Simulation summary

formula	symmetry	system	method	remark	result
K4PbF6	R-3c	neutral K vacancy (8-fold site), 44-atom cell	LDA	-	calculated largest eigenvalue gap in the neighborhood of the Fermi level 4.292 eV
BaLaNbO$_6$Zn	P1	fluorine-for-oxygen substitution (site 3 of 6), site fraction 1/24	HSE06	doubtful: the cells may differ in a second way, such as a distortion that only some of them made, so their differences needn't come from the stated change	calculated largest eigenvalue gap in the neighborhood of the Fermi level 3.255 eV; calculated energy gap between occupied and unoccupied states 1.645 eV